Computed values

LaPtInGa2 [P4/nmm], (100) surface, 6.6 Å film by DFT-PBEsol => surface energy per unit area 1.12 J/m^2
RuFrF6 [No. 166], (11-20) face, 4.1 Å film by DFT-PBEsol => surface energy per unit area 0.08 J/m^2
PdLaGe2Si [No. 107], (100) face, 4.4 Å film by DFT-PBEsol => surface energy per unit area 1.01 J/m^2
ordered NbW0.5Mo0.5 [No. 123], (110) face, 9.0 Å film by DFT (LDA) (remark: doubtful: it includes the strain energy of another functional's geometry) => surface energy per unit area 3.01 J/m^2
InPt2La2 [No. 127], (100) face, 7.8 Å film by PET-MAD-S 1.6 (machine-learned potential) => surface energy per unit area 1.22 J/m^2
CuMgBa [No. 129], (101) face, 7.8 Å film by DFT-HSE06 (remark: doubtful: it includes the strain energy of another functional's geometry) => surface energy per unit area 0.55 J/m^2
InTiHf3 [No. 63], (001) face, 6.5 Å film by DFT-r2SCAN => surface energy per unit area 1.76 J/m^2
ZrSnBr6 [No. 148], (11-20) face, 6.8 Å film by PET-OMat-S (machine-learned potential) => surface energy per unit area 0.08 J/m^2
GaZnTi [No. 194], (11-20) face, 6.3 Å film by PET-MAD-S 1.6 (machine-learned potential) => surface energy per unit area 1.56 J/m^2
BiSnAg [No. 166], (11-20) face, 4.5 Å film by DFT-r2SCAN => surface energy per unit area 0.49 J/m^2
Pt4Rh4Mo [No. 139], (100) face, 4.1 Å film by r²SCAN+SOC (remark: doubtful: it includes the strain energy of another functional's geometry) => surface energy per unit area 2.43 J/m^2
Pd2BaGe [No. 194], (11-20) face, 6.6 Å film by BLYP (remark: doubtful: it includes the strain energy of another functional's geometry) => surface energy per unit area 0.51 J/m^2
In3Pt2Y2 [No. 12], (001) face, 13.6 Å film by HISS+SOC (remark: doubtful: it includes the strain energy of another functional's geometry) => surface energy per unit area 1.22 J/m^2
Ni5Fe2 [No. 12], (100) face, 5.0 Å film by DFT-r2SCAN (remark: doubtful: it includes the strain energy of another functional's geometry) => surface energy per unit area 2.43 J/m^2
Ti2ZrScP2 [No. 107], (100) face, 3.7 Å film by HSE12s (remark: doubtful: it includes the strain energy of another functional's geometry) => surface energy per unit area 2.11 J/m^2
Pt8Cr2V [No. 71], (001) face, 5.8 Å film by MACE-MPA-0 (machine-learned potential) => surface energy per unit area 1.83 J/m^2